Sn2In3Sr3GeH3 (R3) by DFT-HSE06 (remark: doubtful: it includes the strain energy of another functional's geometry) → energy of mixing from SrInGeH and SrInSnH in the P3m1 structure 1.448 meV/atom
SnIn3Sr3Ge2H3 (R3) by DFT-HSE06 (remark: doubtful: it includes the strain energy of another functional's geometry) → energy of mixing from SrInGeH and SrInSnH in the P3m1 structure 2.315 meV/atom